PBEsol+DMFT predicts that Ti-site Hf in tetragonal Al$_2$Co$_2$Ti in I4/mmm (1 out of 5) has a maximum PM-phase persistent d-shell moment of 0.587 μ_B and a largest instantaneous d-electron local moment of 1.655 μ_B. PBEsol+DMFT gives Ge-site Mo in cubic CoFe$_2$Ge in F$\bar{4}$3m (12.5% Mo doping) a maximum PM-phase persistent d-shell moment of 2.555 μ_B and a largest instantaneous d-electron local moment of 2.750 μ_B. PBEsol+DMFT gives C-site Cl in 211 MAX phase AlV$_2$C (1 out of 8) a maximum PM-phase persistent d-shell moment of 0.208 μ_B and a largest instantaneous d-electron local moment of 1.855 μ_B. PBEsol+DMFT gives the (100) surface of HfNb2IrO8 in Cmmm (10.2 Å film) a maximum PM-phase persistent d-shell moment of 0.211 μ_B, a largest instantaneous d-electron local moment of 1.441 μ_B and a quasiparticle mass enhancement of 1.124. PBEsol+DMFT gives beta-MoB2 in R-3m a maximum PM-phase persistent d-shell moment of 0.085 μ_B and a largest instantaneous d-electron local moment of 1.721 μ_B. PBEsol+DMFT gives L10 NiCo a maximum PM-phase persistent d-shell moment of 1.018 μ_B, a largest instantaneous d-electron local moment of 1.668 μ_B and a quasiparticle mass enhancement of 2.428. PBEsol+DMFT predicts that CoZnSb in F-43m has a maximum PM-phase persistent d-shell moment of 0.195 μ_B and a largest instantaneous d-electron local moment of 1.329 μ_B. PBEsol+DMFT predicts that a neutral In-on-Co antisite in InCoSb in F-43m (24-atom cell) has a maximum PM-phase persistent d-shell moment of 0.126 μ_B and a largest instantaneous d-electron local moment of 1.333 μ_B.